Calculated properties

lanthanum diarsenide [P2$_{1}$/c, #14] | DFT-HSE06 | calculated bandgap: 0.44 eV